[DD-PBE0] oxygen vacancy (V_O) in amorphous indium germanium oxide with In:Ge = 5:1, mean over sites (remark: a learned potential made the glass; not checked against measurements): lowest single-hop vacancy migration barrier, charge +2 = 0.65 eV
[r2SCAN] NiSi2 (space group Fm-3m), fluorite-type structure, in shear on (001) along [110], other stresses relaxed: strain perpendicular to the slip plane at a shear strain of 1.4% = 0.0 %, strain perpendicular to the slip plane at a shear strain of 3.5% = 0.3 %, strain perpendicular to the slip plane at a shear strain of 7% = 1.2 %, strain perpendicular to the slip plane at a shear strain of 10.5% = 2.0 %, strain perpendicular to the slip plane at a shear strain of 14% = 2.3 %, strain perpendicular to the slip plane at a shear strain of 17.5% = 2.8 %
[HSE06 ΔSCF on r2SCAN geometries] beta-Ga₂O₃ (space group C2/m, monoclinic), C-Zr pair (C_O–Zr_Ga), charge -1, on the Ga site with 6 O at 1.94 to 2.08 Å and the O site with 4 Ga at 1.87 to 2.08 Å, atom: Zr with 5 O at 2.02 to 2.30 Å and 1 C at 2.10 Å, part of the defect (remark: such values missed their lab check, which had only other elements): Zr 3d XPS chemical shift vs. Zr on the Ga site (q = +1) = -2.22 eV
[PBE0-D3(BJ)//ωB97X-D3(BJ)] reactant complex of the gas-phase ligand exchange Rh(hfac)(CO)2 + AlH(CH3)2 → RhH(CO)2 + Al(hfac)(CH3)2, singlet; hfac: hexafluoroacetylacetonate (remark: not checked against measurements): relative enthalpy at 298 K (vs. separated reactants) = -83.3 kJ/mol
[LDA] P42/nmc-phase ZrO₂ whose cation sites are 12.5% Al and whose O sites are 3.12% vacant, the vacancies compensating the dopant, clamped to the polar phase's (001) plane at 0% biaxial strain, in its own lowest orientation, one quasi-random Zr28Al4O62 cell (remark: the same calculation in r2SCAN+rVV10 missed its lab check; the tetragonal cell is distorted, and is tetragonal only on average): energy with respect to the monoclinic-phase film = -13.5 meV per formula unit
[PBEsol] substitutional Mo on the Al sublattice at the Σ11 (113)[11̄0] symmetric tilt boundary in L12 Al₃Sc, 0.9 solute atoms per nm² (remark: not checked against measurements): segregation energy at the most favorable site relative to the corresponding bulk Al₃Sc site, negative if segregating = -0.08 eV
[r2SCAN] alpha-Ge, Bi-P pair (Bi_Ge–P_Ge), in its lowest form at each charge: minimum principal component of the elastic dipole tensor for q = 0 (positive = expansive) = 3.5 eV, median of the three elastic dipole tensor eigenvalues for the defect with charge 0 (positive when the crystal tends to expand) = 3.5 eV, largest eigenvalue of the defect force-dipole tensor at charge 0 (positive when the defect expands the lattice) = 10.4 eV
[r2SCAN] V_Ga near the SiO₂/GaN(11̄00) interface, 0.6 Å into the GaN from interface 2, at a site bonded to 3 N + 1 O, Fermi level at the VBM of GaN, against α-Ga (remark: one site in one model; includes a wider rearrangement of the stack; the carrier is trapped on other atoms nearby; not converged with the cell's size; not checked against measurements): E^f (q = +2) = 3.69 eV, E^f (q = +1) = 3.77 eV
[r2SCAN on HSE06 geometries] zincblende BN, Be-C pair (Be_B–C_N), charge -1, spin 1/2, about C3v symmetry, nucleus: B with 4 N at 1.56 to 1.57 Å, 2.85 Å from the atom with the most spin, mean of 3 alike (remark: in a test radical the isotropic part was over 25% off the all-electron value): a_iso(¹¹B) = -2.20 MHz, axial part b of the boron-11 hyperfine tensor (where A∥ = a + 2b) = 0.83 MHz
[binary-encounter-Bethe (BEB) theory on Hartree-Fock orbitals with an ωB97M-V threshold] gaseous RuH2, name: ruthenium dihydride (remark: not checked against measurements): electron-impact total ionization cross section (TICS) at 10 eV = 0.349 Å², electron-impact total ionization cross section (TICS) at 12 eV = 0.919 Å², electron-impact total ionization cross section (TICS) at 15 eV = 2.26 Å²
[HISS] 4H-CSi, Ge-Mg pair (Ge_Si–Mg_Si), on the hexagonal site of Si and the quasi-cubic site of Si, net spin 2 μB at charge 0 and 1 μB at charge -1 (remark: the pair isn't bound at some charges; such values missed their lab check): emission FWHM at 0 K for electron capture in charge state 0 = 0.44 eV, emission FWHM at 0 K for hole capture in charge state -1 = 0.39 eV
[r2SCAN+rVV10] a free-standing (011) film of 8 cation layers cut from polar orthorhombic (Pca21) HfO2, polar axis c, 1×2 cell, with 1 × (OH⁻ added on the positive face and H⁺ added on the negative face) per 74 Å² cell (remark: not checked against measurements): average M–OH bond length for OH attached to 1 metal center at the P− surface = 1.94 Å, average QTAIM charge of OH with 1 cation neighbor at the surface with negative polarization charge = -0.64 e
[harmonic transition-state theory on RPBE//rev-vdW-DF2] SiH₃Cl* → SiH₃* + Cl* on the Si-terminated NbSi₂(101̄2) surface with 7.8 CH₃/nm² preadsorbed, 1.53 nm² cell (remark: the barrier may be too high, as the path starts above the reactants' lowest state; the surface itself rearranges; the layer rearranges into a higher form than its reference, and a lower one may exist; may include a further rebuilding of the surface; the barrier may be too low, as DFT didn't follow the whole path): log10 of the probability of reaction per impinging gas molecule at 300 °C, provided the layer does not block it = -19.3
[r2SCAN] amorphous indium gallium zinc oxide with an atomic ratio of In:Ga:Zn = 2:3:1, In atom (bonded to 6 O; 2.82 Å from the defect) at an O vacancy holding two H (charge +2; as one H on metal and a hydroxyl; the missing O was bonded to 2 In and 1 Ga; nearest metals Ga at 1.8 Å, In at 2.1 Å, In at 2.5 Å, Ga at 2.9 Å and Zn at 3.1 Å) (remark: not checked against measurements; a learned potential made the glass; without the cell's charged background, about 0.2 eV higher per unit of positive charge; with the core hole its sign may differ): initial-state In 1s binding energy relative to the average for indium in the defect-free film = 0.01 eV, initial-state In 1s core-level shift (CLS) from the same atom's binding energy in the pristine structure = 0.18 eV
[G0W0@ωB97X-D3(BJ)//ωB97X-D3(BJ)] gaseous SnCl(OMe), name: chloro(methoxo)tin (remark: not checked against measurements): binding energy of the occupied level numbered 2 from the HOMO, degenerate sets counted once = 10.6 eV, binding energy of the occupied level numbered 3 from the HOMO, degenerate sets counted once = 11.0 eV, binding energy of the occupied level numbered 4 from the HOMO, degenerate sets counted once = 11.5 eV, binding energy of the occupied level numbered 5 from the HOMO, degenerate sets counted once = 14.0 eV, binding energy of the occupied level numbered 6 from the HOMO, degenerate sets counted once = 15.2 eV, binding energy of the occupied level numbered 7 from the HOMO, degenerate sets counted once = 16.6 eV
[PBEsol (partly with r2SCAN force constants) + T-matrix] wurtzite GaN (space group P6₃mc, hexagonal), Cl at an interstitial site, charge +1 (remark: not checked against measurements; the defect's scattering is probably a little low; a charged defect's resonance can depend on the cell's size): lowest resonant phonon-scattering frequency, sharp or broad, from the scattering phase shifts = 2.2 THz